Simulation summary

[HSE06] 3C-SiC (space group F-43m), B_{C}-B_{C}, 3C polytype, charge -1, spin 1/2, about C2v symmetry, nucleus: Si with 2 C at 1.88 Å and 2 B at 1.96 to 1.97 Å, 1.96 Å from the atom with the most spin: net spin on the atom (in its Voronoi cell) = 0.112 electrons, net s spin on the atom (in its PAW sphere) = -0.001 electrons, net p spin on the atom (in its PAW sphere) = 0.073 electrons, net d spin on the atom (in its PAW sphere) = 0.015 electrons
[r2SCAN on HSE06 geometries] monoclinic HfO2 (space group P21/c), Ta on Hf's site next to Zr on Hf's site, charge 0, spin 1/2, about C1 symmetry, nucleus: Ta with 7 O at 2.01 to 2.23 Å, part of the defect and with the most spin: net spin on the atom (in its Voronoi cell) = 0.637 electrons
[r2SCAN on HSE06 geometries] c-Si, Ga_{Si}-Au_{Si}, charge 0, spin 1, about C3v symmetry, nucleus: Ga with 3 Si at 2.39 Å and 1 Au at 2.66 Å, part of the defect, 2.66 Å from the atom with the most spin (remark: the ground state is unsure): net spin on the atom (in its Voronoi cell) = 0.023 electrons
[PBEsol on HSE06 geometries] diamond-cubic Ge (space group Fd-3m), C on Ge's site next to interstitial H, at the measured lattice, charge 0, spin 1/2, about C3v symmetry, nucleus: Ge with 4 Ge at 2.44 to 2.45 Å, 5.98 Å from the atom with the most spin, mean of 3 alike: net spin on the atom (in its Voronoi cell) = 0.022 electrons
[r2SCAN on HSE06 geometries] wurtzite AlN (space group P6_3mc), N_{i}-Y_{Al}, charge +1, spin 1, about C1 symmetry, nucleus: Y with 6 N at 2.14 to 2.64 Å, part of the defect, 2.31 Å from the atom with the most spin: net spin on the atom (in its Voronoi cell) = 0.047 electrons
[HSE06] baddeleyite (ZrO2), H_{i}-La_{Zr}, charge -1, spin 1/2, about C1 symmetry, nucleus: Zr with 7 O at 2.14 to 2.23 Å and 1 H at 2.37 Å, with the most spin (remark: this charge is never the stable one): net spin on the atom (in its Voronoi cell) = 0.383 electrons, net s spin on the atom (in its PAW sphere) = 0.029 electrons, net d spin on the atom (in its PAW sphere) = 0.277 electrons, net f spin on the atom (in its PAW sphere) = 0.001 electrons
[PBEsol on HSE06 geometries] ordered Hf0.5Zr0.5O2 (space group Pc), N_{O}-F_{O}, polar orthorhombic phase, Hf and Zr in alternate (001) planes, charge +1, spin 1/2, on the O site with 1 Hf and 2 Zr at a mean 2.11 Å and the O site with 2 Hf and 1 Zr at a mean 2.11 Å, about C1 symmetry, nucleus: Hf with 5 O at 2.04 to 2.20 Å, 1 N at 2.17 Å and 1 F at 2.31 Å, 2.17 Å from the atom with the most spin (remark: this charge is never the stable one): net spin on the atom (in its Voronoi cell) = -0.006 electrons
[PBEsol on HSE06 geometries] hexagonal La2O3 (space group P-3m1), Y on La's site next to Zr on La's site, charge 0, spin 1/2, about Cs symmetry, nucleus: La with 7 O at 2.37 to 2.97 Å, 3.62 Å from the atom with the most spin, mean of 2 alike (remark: this charge is never the stable one): net spin on the atom (in its Voronoi cell) = 0.063 electrons
[DD-PBE0 on HSE06 geometries] β-Si3N4 (space group P63/m), B on Si's site next to Ti on Si's site, charge 0, spin 1/2, about Cs symmetry, nucleus: Si with 4 N at 1.73 to 1.76 Å, 3.21 Å from the atom with the most spin, mean of 2 alike: net spin on the atom (in its Voronoi cell) = 0.000 electrons
[r2SCAN on HSE06 geometries] α-Al2O3 (space group R-3c), Y_{Al}-F_{O}, charge 0, spin 1/2, about C1 symmetry, nucleus: F with 2 Al at 1.72 to 1.86 Å and 1 Y at 2.12 Å, part of the defect, 2.12 Å from the atom with the most spin (remark: this charge is never the stable one): net spin on the atom (in its Voronoi cell) = 0.113 electrons
[DD-PBE0 on HSE06 geometries] zinc-blende GaAs, V_{Ga}-Te_{As}, charge 0, spin 1, about C3v symmetry, nucleus: Ga with 4 As at 2.44 to 2.47 Å, 2.44 Å from the atom with the most spin, mean of 3 alike (remark: the ground state is unsure; probably depends on the cell's size): net spin on the atom (in its Voronoi cell) = 0.009 electrons
[DD-PBE0 on HSE06 geometries] rutile (TiO2), point defect Ag_{Ti}, charge -2, spin 1/2, about C2h symmetry, nucleus: Ag with 6 O at 2.10 to 2.30 Å, part of the defect and with the most spin: net spin on the atom (in its Voronoi cell) = 0.492 electrons